DFT results

According to SevenNet-l3i5+D3(BJ) (machine-learned potential), TiSi3O8 [C2] has a formation energy per atom of -2.82 eV atom⁻¹.